DFT results

the gas-phase reaction Al(NMe2)2(OiPr) → Al(NMe2)2 + OiPr
functional: CCSD(T)//PBE0-D3(BJ)
remark: not checked against measurements
bond dissociation enthalpy at 298 K: 492.6 kJ/mol

gas-phase reaction GeF4(OMe2) → GeF4 + Me2O
functional: PBE0-D3(BJ)
remark: not checked against measurements
bond dissociation enthalpy at 298 K: 36.5 kJ/mol
reaction entropy at 298 K and 1 bar: 145 J/(mol K)

gas-phase reaction BCl2(NMe2) → BCl(NMe2) + Cl
functional: PBE0-D3(BJ)
remark: not checked against measurements
bond dissociation enthalpy at 298 K: 493.4 kJ/mol
reaction entropy at 298 K and 1 bar: 145 J/(mol K)

gas-phase reaction GeMe3(OEt) → GeMe2(OEt) + Me
functional: ωB97M(2)//PBE0-D3(BJ)
bond dissociation enthalpy at 298 K: 341.2 kJ/mol

gas-phase reaction Ge(thd)2 → Ge(thd) + thd, thd: 2,2,6,6-tetramethyl-3,5-heptanedionato
functional: r²SCAN-D4//PBE0-D3(BJ)
remark: not checked against measurements
bond dissociation enthalpy at 298 K: 348.8 kJ/mol

gas-phase reaction InH3(AsH3) → InH3 + AsH3
functional: ωB97M(2)//PBE0-D3(BJ)
remark: this method missed its lab check
bond dissociation enthalpy at 298 K: 33.8 kJ/mol

gas-phase reaction MoI2 → MoI + I
functional: PBE0-D3(BJ)
bond dissociation enthalpy at 298 K: 246.8 kJ/mol
reaction entropy at 298 K and 1 bar: 109 J/(mol K)

the gas-phase reaction WCl5(NH2) → WCl4(NH2) + Cl
functional: r²SCAN-D4//PBE0-D3(BJ)
bond dissociation enthalpy at 298 K: 215.2 kJ/mol

gas-phase reaction WEt5 → WEt4 + Et
functional: r²SCAN-D4//PBE0-D3(BJ)
bond dissociation enthalpy at 298 K: 137.2 kJ/mol

gas-phase reaction MgCl(NH2) → MgCl + NH2
functional: PBE0-D3(BJ)
remark: not checked against measurements
bond dissociation enthalpy at 298 K: 327.8 kJ/mol
reaction entropy at 298 K and 1 bar: 139 J/(mol K)

the gas-phase reaction Hf(NMe2)3(OH) → Hf(NMe2)3 + OH
functional: r²SCAN-D4//PBE0-D3(BJ)
remark: not checked against measurements
bond dissociation enthalpy at 298 K: 537.6 kJ/mol

gas-phase reaction ZrI → Zr + I
functional: CCSD(T)//PBE0-D3(BJ)
remark: not checked against measurements; spin-orbit coupling is treated only roughly; a ground state's spin is unsure
bond dissociation enthalpy at 298 K: 299.3 kJ/mol

gas-phase reaction CoCl2(NH3) → CoCl2 + NH3
functional: PBE0-D3(BJ)
remark: this method missed its lab check
bond dissociation enthalpy at 298 K: 105.3 kJ/mol
reaction entropy at 298 K and 1 bar: 108 J/(mol K)

gas-phase reaction Ru(hfac)2(CO)2 → Ru(hfac)2(CO) + CO, hfac: hexafluoroacetylacetonato
functional: ωB97M-V//PBE0-D3(BJ)
remark: this method missed its lab check
bond dissociation enthalpy at 298 K: 164.1 kJ/mol
Gibbs energy of reaction at 298 K and 1 bar: 118 kJ/mol
Gibbs energy of reaction at 500 K and 1 bar: 86 kJ/mol
Gibbs energy of reaction at 700 K and 1 bar: 54 kJ/mol

the gas-phase reaction RhBr → Rh + Br
functional: ωB97M(2)//PBE0-D3(BJ)
remark: not checked against measurements; spin-orbit coupling is treated only roughly; a ground state's spin is unsure
bond dissociation enthalpy at 298 K: 330.9 kJ/mol

the gas-phase reaction GaMe2(iBu) → GaMe2 + iBu
functional: PBE0-D3(BJ)
remark: not checked against measurements
bond dissociation enthalpy at 298 K: 290.1 kJ/mol
reaction entropy at 298 K and 1 bar: 179 J/(mol K)

gas-phase reaction Mo(MeCp)(CO)2(NO) → Mo(CO)2(NO) + MeCp
functional: ωB97M(2)//PBE0-D3(BJ)
remark: not checked against measurements; far from the other functionals
bond dissociation enthalpy at 298 K: 534.6 kJ/mol

gas-phase reaction AlI3 → AlI2 + I
functional: ωB97M-V//PBE0-D3(BJ)
remark: not checked against measurements
bond dissociation enthalpy at 298 K: 314.8 kJ/mol
Gibbs energy of reaction at 298 K and 1 bar: 273 kJ/mol
Gibbs energy of reaction at 500 K and 1 bar: 243 kJ/mol
Gibbs energy of reaction at 700 K and 1 bar: 213 kJ/mol

the gas-phase reaction ZrF4(OH2) → ZrF4 + H2O
functional: r²SCAN-D4//PBE0-D3(BJ)
remark: not checked against measurements
bond dissociation enthalpy at 298 K: 68.6 kJ/mol

the gas-phase reaction ZnMe(OMe) → Zn(OMe) + Me
functional: r²SCAN-D4//PBE0-D3(BJ)
remark: the same calculation in ωB97M-V missed its lab check
bond dissociation enthalpy at 298 K: 293.2 kJ/mol

the gas-phase reaction AlMe3(OH2) → AlMe3 + H2O
functional: r²SCAN-D4//PBE0-D3(BJ)
remark: this method missed its lab check
bond dissociation enthalpy at 298 K: 68.5 kJ/mol

gas-phase reaction GeCl3(OEt) → GeCl3 + OEt
functional: r²SCAN-D4//PBE0-D3(BJ)
remark: not checked against measurements
bond dissociation enthalpy at 298 K: 327.4 kJ/mol

the gas-phase reaction WCl(NMe2)5 → WCl(NMe2)4 + NMe2
functional: PBE0-D3(BJ)
remark: not checked against measurements
bond dissociation enthalpy at 298 K: 173.3 kJ/mol
reaction entropy at 298 K and 1 bar: 222 J/(mol K)

gas-phase reaction BiMe2(NiPr2) → BiMe2 + NiPr2
functional: r²SCAN-D4//PBE0-D3(BJ)
remark: not checked against measurements
bond dissociation enthalpy at 298 K: 149.9 kJ/mol